Calculated properties

[r²SCAN] La6Ru2Zn in C2/m: mean atoms-in-molecules (AIM) charge on La = 0.77 e, mean atoms-in-molecules (AIM) charge on Ru = -1.59 e, mean atoms-in-molecules (AIM) charge on Zn = -1.47 e
[r2SCAN+rVV10] NbCu2Cs2Te4 in C222, #21: mean atoms-in-molecules (AIM) charge on Cs = 0.75 e, mean atoms-in-molecules (AIM) charge on Cu = 0.17 e, mean atoms-in-molecules (AIM) charge on Nb = 1.21 e, mean atoms-in-molecules (AIM) charge on Te = -0.76 e
[r²SCAN] Pt4Rh4W in P1, #1: mean atoms-in-molecules (AIM) charge on W = 1.34 e, mean atoms-in-molecules (AIM) charge on Rh = 0.03 e, mean atoms-in-molecules (AIM) charge on Pt = -0.36 e
[r²SCAN] AlGa5La6 in Immm, #71: mean atoms-in-molecules (AIM) charge on La = 1.19 e, mean atoms-in-molecules (AIM) charge on Ga = -1.21 e, mean atoms-in-molecules (AIM) charge on Al = -1.09 e
[r²SCAN] Al7Cu2YCa2 in R-3m, #166: mean atoms-in-molecules (AIM) charge on Ca = 1.25 e, mean atoms-in-molecules (AIM) charge on Y = 1.64 e, mean atoms-in-molecules (AIM) charge on Cu = -1.94 e, mean atoms-in-molecules (AIM) charge on Al = -0.04 e
[r²SCAN] InNaCl2F2 in P2/c, #13: mean atoms-in-molecules (AIM) charge on Na = 0.91 e, mean atoms-in-molecules (AIM) charge on In = 1.94 e, mean atoms-in-molecules (AIM) charge on Cl = -0.63 e, mean atoms-in-molecules (AIM) charge on F = -0.80 e
[r²SCAN] In3Mg2Ba in Cmcm, #63: mean atoms-in-molecules (AIM) charge on Ba = 1.22 e, mean atoms-in-molecules (AIM) charge on Mg = 1.40 e, mean atoms-in-molecules (AIM) charge on In = -1.34 e
[r²SCAN] Rh2Hf2SbAs in Pm, #6: mean atoms-in-molecules (AIM) charge on Hf = 1.74 e, mean atoms-in-molecules (AIM) charge on Rh = -1.24 e, mean atoms-in-molecules (AIM) charge on Sb = -0.32 e, mean atoms-in-molecules (AIM) charge on As = -0.68 e
[r²SCAN] Ga3ScY in Cmcm, #63: mean atoms-in-molecules (AIM) charge on Y = 1.64 e, mean atoms-in-molecules (AIM) charge on Sc = 1.51 e, mean atoms-in-molecules (AIM) charge on Ga = -1.05 e
[r2SCAN+rVV10] Sn3Pb2BaSe6 in C2/m, #12: mean atoms-in-molecules (AIM) charge on Ba = 1.41 e, mean atoms-in-molecules (AIM) charge on Pb = 0.91 e, mean atoms-in-molecules (AIM) charge on Sn = 0.94 e, mean atoms-in-molecules (AIM) charge on Se = -1.01 e
[r²SCAN] Hf4C2BiAs in P-6m2, #187: mean atoms-in-molecules (AIM) charge on Hf = 1.74 e, mean atoms-in-molecules (AIM) charge on C = -2.27 e, mean atoms-in-molecules (AIM) charge on Bi = -0.93 e, mean atoms-in-molecules (AIM) charge on As = -1.47 e
[r²SCAN] Ag13Pt2 in P-1, #2: mean atoms-in-molecules (AIM) charge on Pt = -0.46 e, mean atoms-in-molecules (AIM) charge on Ag = 0.07 e
[r²SCAN] Hf2Rh3Ga in P-3m1: mean atoms-in-molecules (AIM) charge on Hf = 1.72 e, mean atoms-in-molecules (AIM) charge on Rh = -1.23 e, mean atoms-in-molecules (AIM) charge on Ga = 0.25 e
[r²SCAN] IrVGe in F-43m, #216: mean atoms-in-molecules (AIM) charge on V = 1.30 e, mean atoms-in-molecules (AIM) charge on Ir = -1.49 e, mean atoms-in-molecules (AIM) charge on Ge = 0.19 e
[r²SCAN] rutile GeO2: mean atoms-in-molecules (AIM) charge on Ge = 2.60 e, mean atoms-in-molecules (AIM) charge on O = -1.30 e
[r²SCAN] Ga3Zr10Sb3 in P-62m, #189: mean atoms-in-molecules (AIM) charge on Zr = 1.05 e, mean atoms-in-molecules (AIM) charge on Ga = -1.67 e, mean atoms-in-molecules (AIM) charge on Sb = -1.82 e
[r²SCAN] NbZr14Hf in Amm2, #38: mean atoms-in-molecules (AIM) charge on Hf = -0.21 e, mean atoms-in-molecules (AIM) charge on Zr = 0.12 e, mean atoms-in-molecules (AIM) charge on Nb = -1.44 e
[r2SCAN+rVV10] V3(P2S6)2 in C2: mean atoms-in-molecules (AIM) charge on V = 1.43 e, mean atoms-in-molecules (AIM) charge on P = 1.19 e, mean atoms-in-molecules (AIM) charge on S = -0.76 e
[r²SCAN] Ga2Ni2Ge in P-3m1, #164: mean atoms-in-molecules (AIM) charge on Ni = -0.36 e, mean atoms-in-molecules (AIM) charge on Ga = 0.34 e, mean atoms-in-molecules (AIM) charge on Ge = 0.04 e
[r2SCAN+rVV10] Y4TeSe3 in Pm-3m, #221: mean atoms-in-molecules (AIM) charge on Y = 1.66 e, mean atoms-in-molecules (AIM) charge on Te = -1.69 e, mean atoms-in-molecules (AIM) charge on Se = -1.65 e
[r²SCAN] Cu5Sr2Si3 in Ibam, #72: mean atoms-in-molecules (AIM) charge on Sr = 1.36 e, mean atoms-in-molecules (AIM) charge on Cu = -0.33 e, mean atoms-in-molecules (AIM) charge on Si = -0.35 e
[r²SCAN] YLiO2 in Pnma, #62: mean atoms-in-molecules (AIM) charge on Li = 0.88 e, mean atoms-in-molecules (AIM) charge on Y = 2.19 e, mean atoms-in-molecules (AIM) charge on O = -1.54 e
[r²SCAN] Ti2La2SiO9 in C2/m, #12: mean atoms-in-molecules (AIM) charge on La = 2.24 e, mean atoms-in-molecules (AIM) charge on Ti = 2.34 e, mean atoms-in-molecules (AIM) charge on Si = 3.31 e, mean atoms-in-molecules (AIM) charge on O = -1.38 e
[r²SCAN] In2KRbO2 in Cm, #8: mean atoms-in-molecules (AIM) charge on Rb = 0.76 e, mean atoms-in-molecules (AIM) charge on K = 0.80 e, mean atoms-in-molecules (AIM) charge on In = 0.57 e, mean atoms-in-molecules (AIM) charge on O = -1.35 e
[r²SCAN] Ti3W in Fm-3m: mean atoms-in-molecules (AIM) charge on Ti = 0.87 e, mean atoms-in-molecules (AIM) charge on W = -2.62 e
[r²SCAN] Sc6Fe2In in Immm: mean atoms-in-molecules (AIM) charge on Sc = 1.15 e, mean atoms-in-molecules (AIM) charge on Fe = -2.24 e, mean atoms-in-molecules (AIM) charge on In = -2.40 e
[r2SCAN+rVV10] C14H14IN3O3S in P-1, #2: mean atoms-in-molecules (AIM) charge on C = 0.24 e, mean atoms-in-molecules (AIM) charge on H = 0.08 e, mean atoms-in-molecules (AIM) charge on O = -1.32 e, mean atoms-in-molecules (AIM) charge on N = -1.36 e, mean atoms-in-molecules (AIM) charge on S = 3.15 e, mean atoms-in-molecules (AIM) charge on I = 0.47 e
[r²SCAN] Nb2O5 in P-1: mean atoms-in-molecules (AIM) charge on Nb = 2.89 e, mean atoms-in-molecules (AIM) charge on O = -1.16 e
[r2SCAN+U+rVV10] MnCsI2Cl in P4/mmm, #123: mean atoms-in-molecules (AIM) charge on Cs = 0.83 e, mean atoms-in-molecules (AIM) charge on Mn = 1.33 e, mean atoms-in-molecules (AIM) charge on I = -0.69 e, mean atoms-in-molecules (AIM) charge on Cl = -0.78 e
[r²SCAN] CsNaB2H8 in R-3m, #166: mean atoms-in-molecules (AIM) charge on Cs = 0.86 e, mean atoms-in-molecules (AIM) charge on Na = 0.90 e, mean atoms-in-molecules (AIM) charge on B = 1.81 e, mean atoms-in-molecules (AIM) charge on H = -0.67 e
[r²SCAN] La2In5Ga in Amm2: mean atoms-in-molecules (AIM) charge on La = 1.35 e, mean atoms-in-molecules (AIM) charge on In = -0.43 e, mean atoms-in-molecules (AIM) charge on Ga = -0.55 e
[r²SCAN] Ir3Nb2Ta in P4/mmm, #123: mean atoms-in-molecules (AIM) charge on Ta = 1.33 e, mean atoms-in-molecules (AIM) charge on Nb = 1.22 e, mean atoms-in-molecules (AIM) charge on Ir = -1.25 e